- Sn2GeSeTe2 (P3m1): PBEsol C13 29.34 GPa, C33 53.64 GPa, C44 38.38 GPa, Poisson's ratio νH in the Hill approximation 0.233
- ordered InSe0.5S0.5 (P-3m1): PBE+D3(BJ) C13 13.23 GPa, C33 37.44 GPa, C44 9.38 GPa
- Ca3S2Se (P-6m2): PBEsol C13 30.03 GPa, C33 123.0 GPa, C44 33.82 GPa, Poisson's ratio νH in the Hill approximation 0.244, longitudinal wave velocity of the polycrystalline aggregate 5.793 km s⁻¹, isotropic aggregate VS 3.369 km s⁻¹
- GaInSe3 (R3m): PBE+D3(BJ) C13 15.26 GPa, C33 46.42 GPa, C44 9.66 GPa, Poisson's ratio νH in the Hill approximation 0.289
- AgLi3Cl3Br (I4mm): PBE C13 21.81 GPa, C33 24.87 GPa, C44 11.28 GPa
- Ga2TeSe (P63mc): PBE+D3(BJ) C13 11.02 GPa, C33 38.16 GPa, C44 9.56 GPa
- AlScO3 (R3c): PBEsol C13 100.7 GPa, C33 254.4 GPa, C44 103.6 GPa, Poisson's ratio νH in the Hill approximation 0.271, longitudinal wave velocity of the polycrystalline aggregate 8.967 km s⁻¹, isotropic aggregate VS 5.025 km s⁻¹; vs experiment: AlScO3 (Pnma): transverse speed of sound 4.86 km/s (polycrystal, bulk density 4.15 g/cm3); AlScO3 (perovskite, Pnma): longitudinal speed of sound 10.08 km/s (isotropic aggregate value)
- InGaS2 (P63mc): LDA C13 13.88 GPa, C33 44.69 GPa, C44 10.88 GPa
- Fe2MoHfSb2 (R3m): PBEsol C13 125.1 GPa, C33 271.7 GPa, C44 91.33 GPa, Poisson's ratio νH in the Hill approximation 0.292, longitudinal wave velocity of the polycrystalline aggregate 5.303 km s⁻¹, isotropic aggregate VS 2.875 km s⁻¹
- NbTaLi2O6 (R-3): PBEsol C13 103.6 GPa, C33 284.4 GPa, C44 111.3 GPa, Poisson's ratio νH in the Hill approximation 0.226, longitudinal wave velocity of the polycrystalline aggregate 6.817 km s⁻¹, isotropic aggregate VS 4.057 km s⁻¹
- ordered WSe1.25Te0.75 (P3m1): PBE+D3(BJ) C13 14.56 GPa, C33 71.49 GPa, C44 26.17 GPa
- InScY2N4 (P4mm): PBEsol C13 112.9 GPa, C33 297.3 GPa, C44 99.08 GPa, Poisson's ratio νH in the Hill approximation 0.245, longitudinal wave velocity of the polycrystalline aggregate 7.148 km s⁻¹, isotropic aggregate VS 4.152 km s⁻¹
- InGaSSe (R3m): LDA C13 14.51 GPa, C33 36.57 GPa, C44 12.37 GPa, Poisson's ratio νH in the Hill approximation 0.250
- Al3In2P2As3 (R3m): PBEsol C13 38.83 GPa, C33 134.5 GPa, C44 30.90 GPa
- CuAgBr2 (R3m): PBE C13 28.13 GPa, C33 58.02 GPa, C44 5.63 GPa, Poisson's ratio νH in the Hill approximation 0.403, longitudinal wave velocity of the polycrystalline aggregate 2.895 km s⁻¹, isotropic aggregate VS 1.168 km s⁻¹
- TaNbC2 (P-6m2): PBE C13 135.0 GPa, C33 710.1 GPa, C44 60.70 GPa